Calculated properties

According to GW (G₀W₀@r2SCAN), Pr2Ta2O7Cl2 in C2/m (remark: 4f levels left out) has a computed least direct gap of 5.32 eV, a quasiparticle weight at valence top of 0.76, a quasiparticle weight at conduction bottom of 0.81, a computed band gap with spin-orbit coupling of 4.96 eV and a computed least direct gap with spin-orbit coupling of 5.25 eV.
At the DFT-HSE06 level, Na2SnTeO6 in P2_1/c, #14 shows a computed least direct gap of 3.00 eV, a computed band gap with spin-orbit coupling of 3.00 eV and a computed least direct gap with spin-orbit coupling of 3.00 eV.
At the DFT-HSE06 level, Rb3KCr2Cl9 in P-3m1, #164 shows a computed least direct gap of 0.55 eV.
According to DFT-HSE06, K4ZrO4 in P-1, #2 has a computed least direct gap of 4.48 eV and a computed band gap with spin-orbit coupling of 4.42 eV.
At the DFT-HSE06 level, CsCaErBr6 in P312, #149 (remark: 4f levels left out) shows a computed least direct gap of 6.06 eV.
According to DFT-HSE06, RaCuP2O7 in P-1, #2 has a computed least direct gap of 4.37 eV and a computed band gap with spin-orbit coupling of 4.32 eV.
At the DFT-HSE06 level, K2NbBr6 in I4/mmm, #139 shows a computed least direct gap of 1.24 eV.
At the DFT-r2SCAN level, TlSe-type KInS2 shows a computed least direct gap of 2.75 eV.
According to DFT-HSE06, SnAs2Te4 in Cmcm has a computed least direct gap of 0.40 eV and a computed band gap with spin-orbit coupling of 0.00 eV.
At the DFT-HSE06 level, Na2FeF6 in I4/mmm shows a computed least direct gap of 1.81 eV.
According to DFT-HSE06, K2BaPb3O8 in R3m, #160 has a computed least direct gap of 2.22 eV, a computed band gap with spin-orbit coupling of 2.22 eV and a computed least direct gap with spin-orbit coupling of 2.22 eV.
At the GW (G₀W₀@r2SCAN) level, Ba3SrNb2O9 in P-3m1, #164 shows a computed least direct gap of 4.95 eV, a quasiparticle weight at valence top of 0.75, a quasiparticle weight at conduction bottom of 0.80, a computed band gap with spin-orbit coupling of 4.90 eV and a computed least direct gap with spin-orbit coupling of 4.94 eV.
According to DFT-HSE06, AmMg3P3 in P6_3/mmc, #194 has a computed least direct gap of 1.35 eV.
At the DFT-HSE06 level, Y3FeO6 in Cmc2_1, #36 shows a computed least direct gap of 4.52 eV.
According to DFT-HSE06, Rb2Mg3Br8 in C2/m has a computed least direct gap of 5.18 eV and a computed band gap with spin-orbit coupling of 5.05 eV.
At the GW (G₀W₀@r2SCAN) level, Mg2TeS in I-42d, #122 shows a computed least direct gap of 4.28 eV, a quasiparticle weight at valence top of 0.79, a quasiparticle weight at conduction bottom of 0.82, a computed band gap with spin-orbit coupling of 4.17 eV and a computed least direct gap with spin-orbit coupling of 4.17 eV.
At the r2SCAN+rVV10 level, C8H9N3S in P2_1, #4 shows a computed least direct gap of 3.75 eV.
According to r2SCAN+rVV10, AgSbCl4 in C2/c has a computed least direct gap of 2.95 eV and a computed band gap with spin-orbit coupling of 2.63 eV.
At the DFT-HSE06 level, BaCdBe2Cl8 in R-3, #148 shows a computed least direct gap of 5.62 eV and a computed band gap with spin-orbit coupling of 5.62 eV.
At the DFT-HSE06 level, KLiZnCl4 in P21/m shows a computed least direct gap of 5.95 eV and a computed band gap with spin-orbit coupling of 5.94 eV.
At the DFT-HSE06 level, AgIn3As2S2 in P-4m2, #115 shows a computed least direct gap of 0.68 eV, a computed band gap with spin-orbit coupling of 0.62 eV and a computed least direct gap with spin-orbit coupling of 0.62 eV.
At the DFT-r2SCAN level, GeO2 in Cc, #9 shows a computed least direct gap of 4.32 eV. Measurements on GeO2 (rutile, P42/mnm) find a band gap of 4.6 eV.
At the DFT-HSE06 level, CsRbTcF6 in P-31c, #163 shows a computed least direct gap of 5.91 eV.
At the DFT-HSE06 level, BaAu2SnSeS3 in P1, #1 shows a computed least direct gap of 1.73 eV, a computed band gap with spin-orbit coupling of 1.42 eV and a computed least direct gap with spin-orbit coupling of 1.69 eV.